First-principles data

diamond-cubic Ge (Fd-3m), B on Ge's site next to S on Ge's site, at the measured lattice, charge 0, spin 1/2, about Cs symmetry, nucleus: Ge with 4 Ge at 2.44 to 2.45 Å, 3.95 Å from the atom with the most spin | DD-PBE0 on HSE06 geometries (remark: the isotropic part lacks core polarization) | a_iso(⁷³Ge) -19.7 MHz | ⁷³Ge dipolar hyperfine constant T (A∥ = a_iso + 2T) -1.70 MHz